Computed values

With ωB97M-V//ωB97X-D3(BJ), we obtain for the reactant complex of the gas-phase reaction Ru(C2H5)Cp(CO)2 + Si(CH3)(OSiH3)3 → Ru(C2H5)(CH3)(CO)2 + Si(OSiH3)3(cyclo[CHCHCHCHCH]) (singlet; second reactant: a molecular model of a methyl; surface modeled: a low-k organosilicate) (remark: not checked against measurements) an enthalpy at 298 K relative to the separated reactants of -24.8 kJ/mol.
Calculations on Hg on the Ti site (Hg_Ti) in rutile O₂Ti (P4₂/mnm, no. 136) (spin-polarized, total moment 1 μB at charge state +1 and 0 μB at charge state 0) with DFT-r2SCAN (remark: one charge is never the lowest (negative U); depends on the cell's size; from an extrapolated curve; such values missed their lab check) yield a relaxation energy (charge +1, from the geometry of charge 0) of 0.72 eV and a Huang Rhys factor (charge +1, from the geometry of charge 0) of 17.
Calculations on a-InGaZnO (In:Ga:Zn = 2:1:1) with one O atom replaced by F (at the oxygen site bound to gallium at 1.83 and 1.84 Å and to zinc at 2.03 Å before defect formation) with HISS (remark: a learned potential made the glass; not checked against measurements; one site in one model) yield a Fermi level, counted upwards from the conduction band minimum, at which the ion takes two electrons and parts into a neutral O vacancy and a distant ion (charge +1) of 0.35 eV.
Calculations on Mg on Hf's site near the interface of monoclinic HfO2(001) on amorphous SiO2 (1.2 Å into the monoclinic HfO₂ layer from interface 2, 7-fold coordinated by O) with TASK (remark: one site in one model; involves a charge at which the stack's own anions bond to each other; the same calculation in HSE06 missed its lab check) yield an effective correlation energy U (charge +1) of -0.31 eV, an effective correlation energy U (charge 0) of 0.08 eV and an effective correlation energy U (charge -1) of 0.60 eV.
Calculations on the gas-phase ion-pair formation e⁻ + Sn(tBu)(NMe2)3 → Sn(tBu)(NMe2)2⁻ + NMe2⁺ (rearranged) + e⁻ with ωB97M-V//ωB97X-D3(BJ) (remark: not checked against measurements) yield a thermochemical threshold energy at 0 K of 6.20 eV.
With DFT-r2SCAN, we obtain for Mo substituting for Al at the coincidence interface of Al3Sc(111) with N-terminated WC-type TaN(0001) (substituting on the most compressed Al site, one solute atom per 0.87 nm², matched at 1:4 surface cells, rotated by 0°, TaN strained by -1.6% and -1.6%) (remark: not checked against measurements; an idealized interface, with no sites tried inside the TaN; the solute has traded sites with a host atom; the solute relaxes over 1 Å off that site) a segregation energy from a substitutional site in bulk Al3Sc (negative if bound) of -0.76 eV.
With RPBE on r2SCAN geometries, we obtain for Nb on Si's site in TiSi2 (Cmcm) (the lowest of the inequivalent sites, rich limits set by the pure elements or spontaneous vacancies, ignoring other compounds) (remark: not checked against measurements) a solution energy (Ti-rich, Nb from bulk Nb) of 0.24 eV and a solution energy (Si-rich, Nb from bulk Nb) of 0.93 eV.
Calculations on a Ga atom (bonded to 5 O; 3.77 Å from the defect) at an O vacancy with one H 2.6 Å away (charge -1; as H on metal; the missing O was bonded to 4 Zn; the metals nearest to the vacant site are Zn at 1.5 Å, Zn at 1.6 Å, Zn at 1.8 Å, Zn at 2.1 Å and Zn at 3.5 Å) in amorphous Ga-Zn oxide (Ga:Zn = 1:2) with LAK on r2SCAN geometries (remark: such values missed their lab check; a learned potential made the glass; metals trap two of the electrons, and in HSE06 such forms are almost never as stable as charge +1) yield a quadrupole coupling C_Q of ⁷¹Ga of 20.7 MHz.
With ωB97M(2) with measured sublimation enthalpies, we obtain for the reaction 4 Ti(CH3)Cl3(g) → Ti(s) + 3 TiCl4(g) + 4 CH3(g) (remark: the same calculation in ωB97M-V missed its lab check) a reaction enthalpy at 298 K of 6.61 eV.
With RPBE//rev-vdW-DF2, we obtain for Ru(tmm)(CO)3 adsorbed on Al-terminated RuAl(100) precovered with 1.9 tmm per nm² (1.61 nm² cell, tmm: trimethylenemethane) (remark: the same calculation in rev-vdW-DF2 missed its lab check on clean surfaces; it binds differently on the clean surface) a change in adsorption energy from the clean surface (positive if weaker) of 0.87 eV.
With r2SCAN with HSE06 band edges, we obtain for vanadium on the Mg site in Al₂MgO₄ spinel (Fd3̄m, no. 227) (under the most favourable growth conditions for the dopant, Δμ_V = -0.04 eV and Δμ_Mg = -1.62 eV relative to the elemental phases) (remark: not checked against measurements) a formation energy with Fermi level at valence band top (charge +2) of -6.10 eV, a formation energy with Fermi level at valence band top (charge +1) of -3.68 eV, a formation energy with Fermi level at valence band top (charge 0) of 1.55 eV, a formation energy with Fermi level at valence band top (charge -1) of 8.72 eV and a formation energy with Fermi level in mid gap of -0.08 eV.
Calculations on the etch step (*N)3Si(OH) + H2O(g) → (*N)2Si(OH)2 + *NH (H2O breaking the Si-N back bond) on amorphous Si3N4 with 4.3 NH2 and 4.3 NH per nm² (at the Si that starts bonded to O at 1.65, N at 1.74, N at 1.75 and N at 1.77 Å, whose 1.77 Å bond breaks, 1.16 nm² cell) with transition-state theory on rev-vdW-DF2//r2SCAN+rVV10 (remark: r2SCAN+rVV10 missed its lab check on barriers; a lower path may exist; its edge-sharing tetrahedra may be unusually reactive; one patch of a glass that a learned potential made; one site of one small amorphous model; the surface is metastable, as it has a lower form) yield a log10 of the rate of crossing the barrier in s⁻¹ (from the gas at 1 Torr, per free site, 25 °C) of -24.7, a log10 of the rate of crossing the barrier in s⁻¹ (from the gas at 1 Torr, per free site, 250 °C) of -13.5, a log10 of the rate of crossing the barrier in s⁻¹ (from the gas at 1 Torr, per free site, 600 °C) of -7.4, a log10 of the rate constant of crossing the barrier in s⁻¹ (from the adsorbed state, 25 °C) of -23.1, a log10 of the rate constant of crossing the barrier in s⁻¹ (from the adsorbed state, 250 °C) of -8.1 and a log10 of the rate constant of crossing the barrier in s⁻¹ (from the adsorbed state, 600 °C) of -0.1.
Calculations on the F-Si pair (F_O–Si_Hf) in baddeleyite-type HfO₂ (charge 0, spin 1/2, on the O site with 3 Hf at a mean 2.08 Å, about C1 symmetry, nucleus: Hf with 7 O at 2.03 to 2.24 Å, 3.48 Å from the atom with the most spin) with DFT-HSE06 (remark: the isotropic part lacks core polarization) yield an isotropic ¹⁷⁷Hf hyperfine coupling a of 9.13 MHz and an axial ¹⁷⁷Hf hyperfine coupling b (A∥ = a + 2b) of 0.78 MHz.
With DFT-PBEsol, we obtain for interstitial O at the Σ5 (310)[001] symmetric tilt grain boundary in bcc Mo (one O per 0.31 nm² of grain boundary, 0 K tensile test along the boundary normal without Poisson contraction, 52-site bicrystal, smallest width 5.2 Å, boundary separation 13 Å, strain referenced to the pristine bicrystal length, tensile positive) (remark: a rearranged structure's, as it has already given way in part) a normal stress (at 9% strain) of 21.7 GPa, a normal stress (at 12% strain) of 26.7 GPa and a normal stress (at 15% strain) of 29.2 GPa.
Calculations on AlN in the flat-layer P6_3/mmc-type hexagonal structure (planarity imposed), with Ca on 16.7% and Si on 16.7% of cation sites (in-plane cell vectors of the wurtzite phase's (0001) plane scaled by 0% biaxial strain, one special quasi-random Al₃₂Ca₈Si₈N₄₈ cell) with r2SCAN+rVV10 (remark: not checked against measurements) yield a lattice constant a of 3.181 Å and a lattice constant c of 4.721 Å.
Calculations on ferroelectric orthorhombic (Pca2_1) Hf₀.₅Zr₀.₅O₂(001) sandwiched between short-circuited Ni(001) electrodes (ferroelectric: ordered alloy, 8 cation layers, single domain, electrodes: FCC Ni strained to the ferroelectric, interfaces: abrupt, polarization reference: cubic fluorite) with PBEsol on r2SCAN+rVV10 geometries (remark: not checked against measurements) yield an out-of-plane electric field in the film (negative if it opposes the polarization) of 2.5 MV/cm.
With DD-r2SCAN, we obtain for W on the Al site (W_Al) in wurtzite AlN (P6₃mc, no. 186) (spin-polarized, total moment 1 μB at charge state +2 and 2 μB at charge state +1) (remark: such values missed their lab check) a relaxation energy (charge +2, from the geometry of charge +1) of 0.83 eV, a Huang Rhys factor (charge +2, from the geometry of charge +1) of 14, an effective phonon energy (charge +2, along the +2/+1 configuration coordinate) of 52 meV, a relaxation energy (charge +1, from the geometry of charge +2) of 0.83 eV, a Huang Rhys factor (charge +1, from the geometry of charge +2) of 14 and an effective phonon energy (charge +1, along the +2/+1 configuration coordinate) of 50 meV.
Calculations on the protonolysis reaction ScBr₃(g) + H₂O₂(g) → Sc(OOH)Br₂(g) + HBr(g) with ωB97M-V//ωB97X-D3(BJ) (remark: this method missed its lab check on transition metals' reaction enthalpies) yield a reaction enthalpy at 298 K of -19.8 kJ/mol, a Gibbs energy of reaction at 100 °C and 1 bar of -17.4 kJ/mol, a Gibbs energy of reaction at 200 °C and 1 bar of -17.0 kJ/mol, a Gibbs energy of reaction at 300 °C and 1 bar of -16.8 kJ/mol and a Gibbs energy of reaction at 400 °C and 1 bar of -16.7 kJ/mol.
Calculations on a single W adatom on Cu(100) with Ni in a quarter of its top layer with r2SCAN+rVV10 (remark: not checked against measurements; a lower route may have been missed; functionals disagree on its spin; the added element's arrangement is assumed) yield a hopping diffusion barrier in the easiest direction of 1.253 eV.
Calculations on a Si dangling bond (backed by three Si) near the interface of Al2O3 on Si(001) (0.5 Å into the Si from interface 2, the lower (001) face of Si against Al2O3, total charge 0, reaction: Si-F + H2O → Si-OH + HF) with HISS (remark: one path at one site in one model; an end point may not be fully relaxed; not checked against measurements) yield an energy of the initial state relative to the neutral passivated site alone and H2O in the gas of -0.25 eV.
With rev-vdW-DF2, we obtain for the dissociation SiH₃N(CH₃)₂* → SiH₂N(CH₃)₂* + H* on the mixed Ru/Si-terminated RuSi(110) surface (CsCl structure) precovered with 3.1 PF₃ per nm² (slab area 0.97 × 10⁻¹⁴ cm² per cell) (remark: this method missed its lab check on clean surfaces' barriers) an activation barrier from the adsorbed reactant of 0.25 eV, an energy of the transition state relative to the gas-phase reactant of -1.30 eV and an energy of the transition state less that on the clean surface, both relative to the gas of 0.68 eV.
With RPBE on rescaled r2SCAN geometries, we obtain for N bound to the Ta vacancy in CTa₂ (P3̄m1, no. 164) (remark: not checked against measurements) a log10 of the vacancies per host atom needed to trap half of the N (100 °C) of -17.9, a log10 of the vacancies per host atom needed to trap half of the N (400 °C) of -10.3 and a log10 of the vacancies per host atom needed to trap half of the N (800 °C) of -6.8.
With ωB97M(2) with measured sublimation enthalpies and rev-vdW-DF2's formation energy of the solid, we obtain for the reaction 5 Ti(N(CH3)2)2Cl2(g) + 19 SiH2Cl2(g) → Ti5Si3(s) + 16 SiHCl3(g) + 10 CH3NCH2(g) + 16 H2(g) (remark: the same calculation in ωB97M-V missed its lab check) a reaction enthalpy at 298 K of 12.20 eV.
With DFT-PBEsol, we obtain for zinc atoms randomly occupying iridium lattice sites in Ir (Fm3̄m, no. 225) (c = 2.9/100 per lattice site) a shortest distance from Zn to the nearest Zn of 2.67 Å, a shortest distance from Zn to the nearest Ir of 2.69 Å and a shortest distance from Ir to the nearest Ir of 2.67 Å.